Simulation summary

| formula | space group | system | functional | energy of substitution [eV] |
|---|---|---|---|---|
| TcSi | P213 | Al substituting for Si, 1 in 16 | PET-OMAD-S (machine-learned potential) | 0.67 |